Simulation summary

At the GGA-PBEsol level, a (001)-oriented surface of CoNi2 [Immm, #71] (11.0 Å thick layer) shows a mean distance to the closest neighbouring atom of 2.395 angstrom, an extent of the slab's atomic coordinates along the surface normal of 9.615 angstrom and a smallest interatomic separation of 2.363 angstrom.
At the r²SCAN level, Ag8SiGe3S12 [P1, #1] shows a formation enthalpy of -0.34 eV per atom.
According to GGA-PBEsol, B2 PtAl [Pm-3m] has an average volume per atom of 14.3 Å^3/atom.
At the GGA-PBEsol level, a neutral Li interstitial in LiOH [P4/nmm] (48-atom cell) shows a calculated max. energy gap near EF of 4.122 eV and a calculated occupied-unoccupied gap of 0.000 eV.
According to GGA-PBEsol, La2YNi [Pnma, #62] (remark: without LO-TO splitting) has a highest-frequency Γ mode without LO–TO splitting of 152 cm^-1.
At the optB88-vdW level, a substitutional indium impurity at the platinum site in SnPtS3Se [Cm, #8] (1 out of 6) shows a calculated max. energy gap near EF of 0.719 eV and a calculated occupied-unoccupied gap of 0.000 eV.
At the GGA-PBEsol level, WMn2Ga [P4/mmm] shows a lattice constant a of 2.975 angstrom, a lattice constant c of 5.656 angstrom, a density of 12.06 g/cm^3, a mean distance to the closest neighbouring atom of 2.534 angstrom and a smallest interatomic separation of 2.533 angstrom.
At the PET-OMat-S (machine-learned potential) level, a neutral tantalum antisite on the niobium site in TaNbO5 [P2/m, #10] (relative to the pure elements, supercell of 28 atoms) shows an energy of formation of -1.18 eV.
According to LDA, a neutral F interstitial in BaCuAs [P63/mmc] (24-atom cell) has a density of states N(E) averaged over approximately EF ± 0.4 eV of 0.213 states/eV per atom.
According to HSE03+SOC, the (100) surface of Hf2CN [P4/nmm] (6.4 Å film) has an E_vac − EF of 3.18 eV.
At the r²SCAN0 level, a substitutional copper impurity at the zinc site (site 2 of 3) in zinc silicate-V (1 out of 8) shows a calculated max. energy gap near EF of 5.084 eV, a calculated occupied-unoccupied gap of 5.084 eV, a total spin moment ms of the cell of 1 Bohr magnetons and a largest local magnetic moment (spin contribution) of 0.817 Bohr magnetons. In experiments on undoped Zn2SiO4 (willemite, R-3), the band gap is 5.4 eV.
At the HSE06+D3(BJ) level, MgO [Fm-3m] shows a calculated E_gap of 6.75 eV. In experiments on MgO (Fm-3m), the band gap is 7.8 eV (magnesia).